Mo(110) (clean surface), ordered monolayer of the carboxylic acid C12H22O2 (R-COOH → RCOO* + ½ H2, R = undec-10-enyl) by optB88-vdW on rev-vdW-DF2 geometries (remark: not checked against measurements; a small difference, which magnifies errors; at one density or more, a carboxylate has bent over, and binds through its carbon too) => grafting energy per additional molecule between grafting densities of 3.58 and 4.09 nm⁻² (negative = favourable) -3.3 eV, grafting energy per additional molecule between grafting densities of 4.09 and 4.77 nm⁻² (negative = favourable) -3.6 eV